Calculations on the (7 -1 1) surface of Ni (space group Fm-3m) (unreconstructed, vicinal to (100)) with r²SCAN+rVV10 on rescaled PBEsol geometries (remark: not checked against measurements) yield an E$_{vac}$ − E$_{F}$ of 4.85 eV.

Calculations on the (110) facet of VC (vanadium carbide) (space group Fm$\bar{3}$m) (bulk cleaved between atomic layers separated by 1.47 Å, 16.1 Å slab with V and C in each outermost layer, after relaxation in the 1×1 in-plane cell) with r2SCAN (remark: r2SCAN probably overstates the clean faces' magnetism; the slab has begun to turn into another phase) yield an E$_{vac}$ − E$_{F}$ of 4.36 eV. Measurements on VC (Fm-3m) find a work function of 3.85 eV (298 K).

Calculations on cleavage along a (100) plane doped with Ir at Mo sites in Mo (molybdenum) (space group Im$\bar{3}$m) (iridium sheet concentration 2.52/nm², equivalent to 1 in every 4 primitive planar cells, neutral supercell, split at an interlayer distance of 1.58 Å and then relaxed, Ir on the exposed face) with r2SCAN (remark: r2SCAN probably overstates the clean faces' magnetism) yield an E$_{vac}$ − E$_{F}$ (of the face with Ir) of 3.91 eV.

Calculations on O/Rh(111) at 0.25 ML coverage with r²SCAN+rVV10 (remark: the slab's magnetism may be an artefact; the added element's arrangement is assumed) yield an E$_{vac}$ − E$_{F}$ of 5.75 eV.

With PBEsol, we obtain for cleavage along a (100) plane doped with As at Fe sites in Fe (iron) (space group Im$\bar{3}$m) (arsenic sheet concentration 3.22/nm², equivalent to 1 in every 4 primitive planar cells, neutral supercell, split at an interlayer distance of 1.39 Å and then relaxed, As on the exposed face) an E$_{vac}$ − E$_{F}$ (of the face with As) of 3.94 eV.

Calculations on the (4 3 $\bar{1}$) surface plane of WSi$_{2}$ (tungsten disilicide) (C11b structure, unreconstructed, vicinal to (110), second lowest-energy step-edge termination in PBEsol at chemical potentials midway between the elemental limits, least-coordinated atom Si (5 neighbours), 1 excess Si atom per period relative to bulk and terraces) with RPBE on rescaled PBEsol geometries (remark: not checked against measurements) yield an E$_{vac}$ − E$_{F}$ of 4.48 eV.

Calculations on the (243) facet of TiN (titanium nitride) (space group Fm$\bar{3}$m) (vicinal of N-terminated (111), unreconstructed, edge termination lowest in energy in PBEsol at mid chemical potentials, least-coordinated N with 3-fold coordination, N-deficient by 1 atom per period relative to bulk and terraces) with PBEsol (remark: not checked against measurements) yield an E$_{vac}$ − E$_{F}$ of 5.09 eV. In the lab, TiN (Fm-3m) shows a work function of 4.7 eV.

With r²SCAN+rVV10 on rescaled PBEsol geometries, we obtain for the (553) surface of Pt (space group Fm-3m) (unreconstructed, vicinal to (111)) (remark: not checked against measurements) an E$_{vac}$ − E$_{F}$ of 5.60 eV. Experiment gives Pt (Fm-3m) a work function of 5.64 eV (polycrystal, photoelectric effect).

With r2SCAN, we obtain for cleavage through a sheet of Si on Mo sites in the (001) plane of MoSi2 (space group I4/mmm) (C11b structure, 2.44 Si per nm² or 1 per 4 primitive cells of the plane, neutral cell, cut between atomic planes 1.33 Å apart, with Si outermost on both sides, with Si on the relaxed surface after cleaving) an E$_{vac}$ − E$_{F}$ (of the face with Si) of 4.63 eV.

Calculations on cleavage along a (10$\bar{1}$0) plane doped with Mn at Ta sites in TaN (tantalum nitride) (space group P$\bar{6}$m2) (WC-type structure, 2.95 Mn per nm² or 1 per 4 primitive cells of the plane, neutral cell, cut between atomic planes 1.70 Å apart, with N outermost on one side and Ta on the other, with Mn on the relaxed surface after cleaving) with r2SCAN (remark: r2SCAN probably overstates the clean faces' magnetism; the clean faces are a reconstruction, which may need heat to form) yield an E$_{vac}$ − E$_{F}$ (of the face with Mn, on the side cut with Ta outermost) of 3.97 eV.

Calculations on the (211) facet of CoSi$_{2}$ (cobalt disilicide) (space group Fm$\bar{3}$m) (C1 fluorite lattice cleaved at a 1.08 Å interlayer gap, 16.3 Å slab relaxed with 1×1 in-plane periodicity, Co and Si in the outer layer of each face) with r2SCAN yield an E$_{vac}$ − E$_{F}$ of 4.79 eV. When CoSi2 (Fm-3m) is measured, the work function is 4.4 eV (approximate mid-value of reported values).

Calculations on the (0001) facet of TiB$_{2}$ (titanium diboride) (space group P6/mmm) (AlB$_{2}$-type, 16.1 Å thick slab, relaxed (1×1) surface cell, cleaved between atomic layers 1.61 Å apart, one face Ti-terminated and the other B-terminated) with r2SCAN (remark: r2SCAN probably overstates the clean faces' magnetism) yield an E$_{vac}$ − E$_{F}$ (on the side cut with Ti outermost) of 3.66 eV and an E$_{vac}$ − E$_{F}$ (on the side cut with B outermost) of 6.26 eV.

Calculations on cleavage along a (111) plane doped with Os at Ir sites in Ir (iridium) (space group Fm$\bar{3}$m) (osmium sheet concentration 3.91/nm², equivalent to 1 in every 4 primitive planar cells, neutral supercell, split at an interlayer distance of 2.22 Å and then relaxed, Os on the exposed face) with r2SCAN yield an E$_{vac}$ − E$_{F}$ (of the face with Os) of 5.51 eV.

Calculations on the (6-1-50) surface of Co (space group P63/mmc) (unreconstructed, terrace ending in a close pair of planes, vicinal to (10-10), lowest-energy edge termination in PBEsol, whose least coordinated atom is Co with 7 neighbours) with PBEsol (remark: not checked against measurements) yield an E$_{vac}$ − E$_{F}$ of 4.71 eV. Experiment gives Co (hcp, P63/mmc) a work function of 5 eV.

With r2SCAN, we obtain for the (101) facet of TiSi (titanium monosilicide) (space group Pnma) (FeB-type structure, axes b < c < a, 15.8 Å slab, relaxed in the 1×1 cell, cut between atomic planes 0.38 Å apart, with Ti outermost on both sides) (remark: r2SCAN probably overstates the clean faces' magnetism) an E$_{vac}$ − E$_{F}$ of 4.26 eV.